Calculated properties

crystal; space group; method; formation energy per atom [eV per atom]
Fe8Ga; I4/mmm, #139; r2SCAN; 0.0